Computed values

[r2SCAN] SrCu2ThS4 (P2/m), (111) surface: surface energy σ = 0.43 J/m2
[r2SCAN] Y3Pd2 (R-3, No. 148), (10-10) surface plane: surface energy σ = 1.08 J/m2
[HSE06, as a correction to r2SCAN] Sr2ZnS3 (Pnma, No. 62), (001) surface plane (remark: from the mean of two faces 1.2 eV apart; about 0.6 eV less on a face of like energy): HSE06 electron affinity = 2.21 eV, IP (HSE06, most stable facet) = 5.59 eV
[r2SCAN] Zn2Zr7N10 (C2/m): cell volume per atom = 13.6 Å3/atom